Simulation summary

HSE run on stannite CdCu2GeS4 (100), 10.9 Å film finished: calculated band gap = 1.66 eV [observed: bulk CdCu2GeS4 (orthorhombic, Pmn21): band gap = 2.05 eV]